DFT results

With revPBE0, we obtain for Cu2CdSnTe4 (I-42m) (-1.6% uniaxial strain along [001]) a volume per atom of 31.0 Å^3/atom.
With DFT-PBEsol, we obtain for Mg₄PdAu₃Al₂ (#5) a volume per atom of 18.2 Å^3/atom.
Calculations on AlB₂P₃ (#156) (+1.5% uniaxial strain along [0001]) with PET-OMat-S (machine-learned potential) yield a volume per atom of 14.6 Å^3/atom.
Calculations on Ge₂SnTeS₃ (#8) with DFT-HSE06 yield a volume per atom of 26.1 Å^3/atom.
Calculations on Sc2GeTe (R3m) with DFT (LDA) yield a volume per atom of 21.9 Å^3/atom.
With DFT-r2SCAN, we obtain for Ti₆N (#162) (+1% biaxial strain in the (0001) plane) a volume per atom of 15.6 Å^3/atom.
Calculations on Sc4YAlN6 (Amm2) with DFT-HSE06 yield a volume per atom of 11.5 Å^3/atom.
Calculations on Au₂Sn (#139) with PET-OMAD-S (machine-learned potential) yield a volume per atom of 19.3 Å^3/atom.
Calculations on OsAsSe (#14) with r2SCAN+rVV10+SOC yield a volume per atom of 17.7 Å^3/atom.
With DFT-PBEsol, we obtain for Rb₆Au₄BrCl (#139) a volume per atom of 32.4 Å^3/atom.
With MACE-MPA-0 (machine-learned potential), we obtain for TaNb2Au3 (P4/mmm) a volume per atom of 17.6 Å^3/atom.
With DFT-PBEsol, we obtain for AgAuBi₂O₄ (#12) a volume per atom of 17.7 Å^3/atom.
With DFT (LDA), we obtain for CaCd₂ZnTe₄ (#160) a volume per atom of 33.6 Å^3/atom.
With rev-vdW-DF2, we obtain for NaLuO₂ (#194) a volume per atom of 13.3 Å^3/atom.
With r2SCAN+SOC, we obtain for La2Au (Immm) a volume per atom of 32.4 Å^3/atom.
Calculations on VRhIn (#129) with r2SCAN+D3(BJ)-ATM yield a volume per atom of 16.3 Å^3/atom.
With DFT-r2SCAN, we obtain for Ta₄Mo₃ (#139) a volume per atom of 16.8 Å^3/atom.
Calculations on HfCoNiSi₃ (#160) (+1% biaxial strain in the (0001) plane) with DFT-HSE06 yield a volume per atom of 14.5 Å^3/atom.
Calculations on SrAgO₂ (#123) with DFT-HSE06 yield a volume per atom of 14.8 Å^3/atom.
Calculations on Cd₃MnSe₄ (#160) with DFT (LDA) (remark: not the ground state) yield a volume per atom of 26.5 Å^3/atom.
With MS-B86bl, we obtain for In₃P₂ (#166) a volume per atom of 22.6 Å^3/atom.
With DFT-r2SCAN, we obtain for MgCdZnSe₃ (#186) a volume per atom of 25.9 Å^3/atom.
Calculations on MgCd₂HgTe₄ (#111) (at 1 GPa) with DFT-PBEsol yield a volume per atom of 33.2 Å^3/atom.
With DFT-PBEsol, we obtain for TaNbCu3Al3 (P4mm) a volume per atom of 14.5 Å^3/atom.